NiPtO4, sheet, +1% biaxial strain in its plane; DFT (PBEsol); average nearest-neighbor distance: 1.916 Å; height difference Δz between the highest and lowest atoms: 1.876 Å; distance from oxygen to the closest atom in its first coordination shell: 1.885 Å; longest center-to-vertex distance in the O coordination polyhedron: 2.010 Å
ScAlN2 (space group C2/m), -0.8% biaxial strain in the (010) plane; DFT (PBE); hole effective mass m_h* harmonically averaged over directions: 0.427 m_0; elastic strain energy: 2.281 meV/atom; mean in-plane stress (negative in compression): -4.206 GPa
trigonal AlBN2 (space group P-3m1); PBEsol+D3; hole effective mass m_h* harmonically averaged over directions: 2.435 m_0
monoclinic Sn2Te3S (space group Cm), (010) in-plane biaxial strain of -1.5%; LAK; calculated bandgap energy: 0.0 eV